DFT results

* V_O near the a-Y2O3/a-SiO2 interface, 5.6 Å from interface 1 in a-SiO2, coordinated by 2 Si: HSE06 (remark: one site in one model; shallow levels aren't counted; includes a wider rearrangement of the stack) stable charge with the Fermi level at the VBM of amorphous Y2O3 2 e, stable charge with the Fermi level at the CBM of amorphous Y2O3 0.00 e